Simulation summary

Zr2GeBiTe2 in P-4m2 was studied in MS-PBEl, where its density of states within about 0.2 eV of the Fermi energy equals 0.352 states/eV per atom.
Within HSE, Zn6IrCdBa in P3m1 is found to have a density of states within about 0.2 eV of the Fermi energy of 0.373 states/eV per atom.
Mo2IrO6 in P-3m1 (at 10 GPa) was studied in GGA-PBEsol (remark: not the ground state), where its density of states within about 0.2 eV of the Fermi energy equals 0.362 states/eV per atom, its spin polarisation of the electronic states near the Fermi level equals -49.94 % and its maximum spin magnetic moment on a single atom equals 1.246 Bohr magnetons.
Ga4Ag2YCa in Amm2 was studied in r²SCAN, where its density of states within about 0.2 eV of the Fermi energy equals 0.298 states/eV per atom.